DFT results

When a surface Co atom (bonded to H and 9 Co; level with the adsorbate-free surface's top heavy atom; one of 4 alike) beside reacted SiH3(NiPr2) (split into C6H15NSi (on Co) and 2 × H (on Co)) on bare Co(0001) (coverage 1.19 per nm²) is calculated with RPBE ΔSCF on r2SCAN+rVV10 geometries (remark: its lab check passed, but had no case like this; other products may be lower; about the mean of a spin-split line), the Co 2p3/2 BE shift from the substrate signal is -0.10 eV.
We ran RPBE ΔSCF on r2SCAN+rVV10 geometries on a Co atom (in C4CoO4; bonded to 4 C, and to Si of the surface; Co-C 1.76 to 1.83 Å, Co-surface Si 2.46 Å) of reacted Co2(CO)8 (split into 2 × C4CoO4 (on Co and Si)) on Si-terminated bare CoSi2(111) surface (outermost trilayer Si-Co-Si) (coverage 0.91 × 10¹⁴ cm⁻²) (remark: its lab check passed, but had no case like this; other products may be lower; less sure for a transition metal in a compound) and found that its Co 2p3/2 BE shift from the substrate signal is 1.63 eV.
We ran RPBE ΔSCF on r2SCAN+rVV10 geometries on a Co atom (bonded to 7 C, and to 2 Ru of the surface) of intact adsorbed CoCp(CO)2 on bare Ru(0001) (coverage 0.99 per nm²) (remark: not checked against measurements; at best metastable, as a reacted form is lower; less sure for a transition metal in a compound) and found that its core-level Co 2p3/2 binding-energy shift (relative to Co bonded to 7 C in gaseous CoCp(CO)2, after adding the adsorbate-free surface's work function) is -2.38 eV.
When a Co atom (bonded to 6 C, and to Si of the surface) of intact adsorbed CoCp(CO)2 on clean Si(100)-p(2×2) surface with asymmetric dimers (coverage 0.85 × 10¹⁴ cm⁻²) is calculated with r2SCAN ΔSCF on r2SCAN+rVV10 geometries (remark: not checked against measurements; partly dissociated, with a bond stretched by over 18%; less sure, as electrons probably drifted into a level that the hole pulls down; less sure for a transition metal in a compound), the core-level Co 2p3/2 binding-energy shift (relative to Co bonded to 7 C in gaseous CoCp(CO)2) is -0.33 eV and the final-state (screening) part of the Co 2p3/2 shift (relative to Co bonded to 7 C in gaseous CoCp(CO)2) is -2.06 eV.